First-principles data

| Crystal | Symmetry | System | Theory | Remark | Result |
|---|---|---|---|---|---|
| cubic Sr₂MnFeO₆ | #225 | under 5 GPa pressure | GGA-PBEsol | doubtful | density of states within about 0.2 eV of the Fermi energy 0.322 states/eV per atom; spin polarization near EF 41.62 % |
| ordered Hf₀.₅Ti₀.₅Te₃ | - | 2D form | DFT-LDA | - | density of states within about 0.2 eV of the Fermi energy 0.384 states/eV per atom |
| AgCu2Sn | Pmn21 | +1% biaxial strain in the (001) plane | LAK | - | density of states within about 0.2 eV of the Fermi energy 0.263 states/eV per atom |
| ZrNbN2 | I41/amd | - | DFT-LDA | - | density of states within about 0.2 eV of the Fermi energy 0.442 states/eV per atom |